Computed values

| crystal | space group | system | method | D(E) averaged from about 0.4 eV below to about 0.4 eV above EF [states/eV per atom] |
|---|---|---|---|---|
| cubic Au5Y | F-43m | neutral point defect V_Au (6-fold site), 24-site supercell | DFT-LDA | 0.441 |